First-principles data

At the ωB97M-V without VV10//ωB97X-D3(BJ) level, gaseous NbF5(NMe3) (name: pentafluoro(trimethylamine)niobium) shows a total dipole moment of 5.10 D. According to ωB97X-D3(BJ), gaseous AlH(CH3)F has a permanent dipole moment of 1.88 D.